Simulation summary

CuGaCOCl4 [P-1], electrons by r2SCAN with spin–orbit coupling => peak τ-scaled power factor σS²/τ at room temperature 12 ×10¹⁰ W/(m K² s), peak τ-scaled power factor σS²/τ at 600 K 17 ×10¹⁰ W/(m K² s), peak τ-scaled power factor σS²/τ at 900 K 18 ×10¹⁰ W/(m K² s)
LaFeO3 perovskite [Pnma, no. 62], XPS O 1s signal by hybrid DFT (HSE06) => EB referred to the valence-band maximum (VBM) 526.75 eV